Formula	Space group	System	Functional	Remark	Result
Pd5 V2	C2/c, #15	-	PBEsol	-	volume 14.1 Å³ per atom
Ba5 Bi2 O2	P4/mmm, #123	Sn atom occupying a Bi lattice site (Sn_Bi) (12-fold site), 1-in-8 replacement	MACE-MPA-0 (machine-learned potential)	-	substitution energy 0.87 eV
In1 Mg1 Pd14	P4/mmm, #123	neutral In-on-Pd antisite (In_Pd) (site 4 of 5), 32-atom host supercell, chemical potentials taken from the elemental phases	r2SCAN+SOC	doubtful: it includes the strain energy of another functional's geometry	formation energy -0.74 eV
φ-AgIn₂	-	Sc atom occupying an Ag lattice site (Sc_Ag), 1-in-8 replacement	HSE06	-	density of states within about 0.4 eV of the Fermi level 0.385 states/eV per atom
In8 La2 Rh1	P4/mmm, #123	Ag atom occupying an In lattice site (Ag_In) (site 2 of 3), 6.25% Ag-doped	PBEsol+DMFT	-	largest lasting moment of a d shell in the paramagnet 0.045 μB; largest instantaneous moment of a d shell 1.138 μB
Ac1 Bi2 K1 Li2	P3̄m1, #164	Zn atom occupying a Li lattice site (Zn_Li), 1-in-8 replacement	rev-vdW-DF2	-	calculated gap between filled and empty levels 0.000 eV
PtNi2Sn4	R-3m	(10-11) surface, 10.7 Å film	r2SCAN+rVV10	-	work function 4.58 eV
Hf3 S4 Se4 Ti1	P3̄m1, #164	neutral O at an interstitial site (Oᵢ), 36-atom host supercell, chemical potentials taken from the elemental phases	r2SCAN+D3(BJ)	doubtful	formation energy -1.50 eV
Hf1 O1 Zr1	Cmmm, #65	-	r2SCAN+D3(BJ)-ATM	-	volume 15.6 Å³ per atom
Nb1 O5 Ta1	P2₁/m, #11	(010) surface, slab thickness = 7.7 Å	PBEsol	-	surface energy 0.67 J/m²
Cs6 O1 Te2	P3̄, #147	-	r2SCAN	-	lattice constant a 8.242 Å; lattice constant c 6.615 Å
In1 Pd2 Tm2	P4/mbm, #127	(100) surface, slab thickness = 3.8 Å	PBEsol	doubtful	density of states within about 0.2 eV of the Fermi level 4.303 states/eV per atom